DFT results

With PBEsol, we obtain for rhombohedral CaHf₅TiTaCo₇Sb₈ [R3m] a volume of 18.7 Å³/atom.
With r²SCAN, we obtain for tetragonal Ti₂V₂W₂Zn [I4/mmm] a phonon-limited resistivity at 300 K along the best direction in r2SCAN of 30.58 μΩ cm, a ratio of the highest to the lowest resistivity by direction in r2SCAN of 7.41, a phonon-limited resistivity at 77 K by Ziman's formula in r2SCAN of 6.08 μΩ cm, a rise of the phonon-limited resistivity with temperature at 300 K in r2SCAN of 0.371 % per K, a Drude lifetime of the electrons at 300 K in r2SCAN of 5.9 fs and a plasma energy in r2SCAN of 4.39 eV.